Compound; Symmetry; Case; Method; Result
Zr4Si3Ge; P2/m; on the lattice of Ti4Si3Ge; DFT (PBE); "mean distance to the nearest neighbour 2.623 Å; mean distance from the Zr site to its 12 nearest neighbours 2.790 Å"
Sr3As4; Fdd2; lattice fixed to that of Sr3P4; r2SCAN meta-GGA; "mean distance to the nearest neighbour 2.719 Å; mean distance from the As site to its first shell of neighbours 2.469 Å"
Au2CuInSn4; P2/m; uniaxial strain ∥ [100]: +2.25%, transverse dimensions constant; r2SCAN meta-GGA; "mean distance to the nearest neighbour 2.782 Å; shortest distance from In to its first shell of neighbours 2.815 Å; longest distance from In to its first shell of neighbours 3.232 Å"
Ta2WCN2; Amm2; +3% uniaxial strain along [010], other dimensions held; DFT (PBE); "mean distance to the nearest neighbour 2.087 Å; shortest distance from Ta to its first shell of neighbours 2.192 Å; longest distance from Ta to its first shell of neighbours 2.216 Å"
ordered CdSn0.5Ge0.5O3; R3; lattice fixed to that of Zn2SnGeO6; DFT (PBE); "mean distance to the nearest neighbour 1.945 Å; mean distance from the Cd site to its 3 nearest neighbours 2.129 Å"
WSe2; -; two-dimensional structure; DFT (PBE); "mean distance to the nearest neighbour 2.560 Å; height between the outermost atoms 3.785 Å; lattice constant a 3.303 Å; lattice constant b 5.952 Å; mean distance from the Se site to its 3 nearest neighbours 2.586 Å"
HfSnO4; Pc; lattice fixed to that of HfTiO4; DFT (PBEsol); "mean distance to the nearest neighbour 1.990 Å; mean distance from the Sn site to its 5 nearest neighbours 2.004 Å"
PtAl2; Fm-3m; on the lattice of PtIn2; DFT (PBEsol); "mean distance to the nearest neighbour 2.754 Å; mean distance from the Al site to its 4 nearest neighbours 2.754 Å"
ordered In0.5Al0.5N; P3m1; lattice fixed to that of GaAlN2; DFT (PBEsol); "mean distance to the nearest neighbour 1.862 Å; mean distance from the In site to its 4 nearest neighbours 2.006 Å"
ordered Sr0.5Ca0.5TiO3; Cmmm; lattice fixed to that of SrCaZr2O6; r2SCAN meta-GGA; "mean distance to the nearest neighbour 2.185 Å; mean distance from the Ti site to its 6 nearest neighbours 2.047 Å"
ordered YAl2.5Ga0.5N4; P4/mmm; lattice fixed to that of Y2Sc5GaN8; DFT (PBEsol); "mean distance to the nearest neighbour 2.185 Å; mean distance from the Al site to its 6 nearest neighbours 2.269 Å"
ordered CoNiGe0.5Si1.5; Pm; -1.5% biaxial strain parallel to (001), zero out-of-plane strain; DFT (PBE); "mean distance to the nearest neighbour 2.278 Å; shortest distance from Ge to its first shell of neighbours 2.332 Å; longest distance from Ge to its first shell of neighbours 2.600 Å"
YTlTe2; I4/mcm; lattice fixed to that of ScTlTe2; DFT (PBEsol); "mean distance to the nearest neighbour 3.093 Å; mean distance from the Y site to its 4 nearest neighbours 2.950 Å"
gamma-InSe; R3m; uniaxial strain ∥ [0001]: -3%, transverse dimensions constant; PBE+D3(BJ); "mean distance to the nearest neighbour 2.655 Å; shortest distance from Se to its first shell of neighbours 2.654 Å; longest distance from Se to its first shell of neighbours 2.656 Å"
FePd4; R-3m; lattice fixed to that of FeCu4; DFT (PBE); "mean distance to the nearest neighbour 2.508 Å; mean distance from the Pd site to its 12 nearest neighbours 2.578 Å"
ZrTiSe4; -; sheet, +2% biaxial strain in its plane; DFT (PBEsol); "mean distance to the nearest neighbour 2.587 Å; height between the outermost atoms 3.130 Å; shortest distance from Se to its first shell of neighbours 2.568 Å; longest distance from Se to its first shell of neighbours 2.667 Å"
Mg2HgSeTe2; I-4m2; lattice fixed to that of Cd2HgSeTe2; DFT (PBEsol); "mean distance to the nearest neighbour 2.730 Å; mean distance from the Mg site to its 4 nearest neighbours 2.724 Å"
ordered Sn0.5Ge0.5O; -; two-dimensional structure; DFT (PBE); "mean distance to the nearest neighbour 1.986 Å; height between the outermost atoms 2.574 Å; lattice constant a 5.070 Å; lattice constant b 5.485 Å; mean distance from the Sn site to its 3 nearest neighbours 2.165 Å"
Ni3Sn2Sb2; Cm; +3% biaxial strain parallel to (001), zero out-of-plane strain; DFT (PBEsol); "mean distance to the nearest neighbour 2.620 Å; shortest distance from Ni to its first shell of neighbours 2.565 Å; longest distance from Ni to its first shell of neighbours 2.908 Å"
Ta3Al5; Pmmm; applied [010]–[001] shear of +1.5%; r2SCAN meta-GGA; "mean distance to the nearest neighbour 2.756 Å; shortest distance from Al to its first shell of neighbours 2.720 Å; longest distance from Al to its first shell of neighbours 3.017 Å"
ordered Ga3.5Al0.5NAs3; R3m; lattice fixed to that of Ga7AlN2P6; DFT (PBE); "mean distance to the nearest neighbour 2.220 Å; mean distance from the As site to its 4 nearest neighbours 2.349 Å"
ZnAl2Se4; -; two-dimensional structure, lattice fixed to that of ZnAl2S4; DFT (PBEsol); "mean distance to the nearest neighbour 2.365 Å; height between the outermost atoms 9.798 Å; mean distance from the Se site to its first shell of neighbours 2.385 Å"
FeCo4; I4/mmm; uniaxial strain ∥ [100]: +2%, transverse dimensions constant; DFT (PBEsol); "mean distance to the nearest neighbour 2.434 Å; shortest distance from Co to its first shell of neighbours 2.429 Å; longest distance from Co to its first shell of neighbours 2.525 Å"
GaAl6P7; R3m; uniaxial strain ∥ [1-100]: +3%, transverse dimensions constant; DFT (PBEsol); "mean distance to the nearest neighbour 2.381 Å; shortest distance from P to its first shell of neighbours 2.374 Å; longest distance from P to its first shell of neighbours 2.411 Å"